First-principles data

formula	space group	functional	optical dielectric constant (real part, 633 nm)	optical dielectric constant (imaginary part, 633 nm)
Sc2Pt2In	#127	r2SCAN	-7.9	15